DFT results

At the PBE level, a nanosheet of VSnS2Se2 (+1.5% in-plane uniaxial strain perpendicular to the shortest lattice vector, other dimensions fixed) shows a net magnetic moment of 0.14 μB per atom.

At the HSE06 level, TiVO4 (space group I-4m2) (+3.6% uniaxial strain along [001], other dimensions held) shows a net magnetic moment of 0.17 μB per atom.

At the rev-vdW-DF2 level, Re2O4Cl5 (space group P1) (-0.75% biaxial strain in the (001) plane) shows a net magnetic moment of 0.09 μB per atom.

At the r2SCAN level, AgCoFeF6 (space group P4_2nm) shows a net magnetic moment of 0.22 μB per atom.

According to PBEsol, CrTi4NbN6 (space group P-3m1) (+0.5% uniaxial strain parallel to [0001]) has a net magnetic moment of 0.17 μB per atom.

According to PBEsol, Cd2MnSeTe2 (space group Imm2) (-2% (001) biaxial strain) has a net magnetic moment of 0.83 μB per atom.

At the PBEsol0 level, CdMnTe2 (space group Cm) (-0.75% (001) biaxial strain) shows a net magnetic moment of 0.00 μB per atom.

According to PBE+U, Gd4Sc5Ag5Ge8 (space group Immm) has a net magnetic moment of 1.39 μB per atom.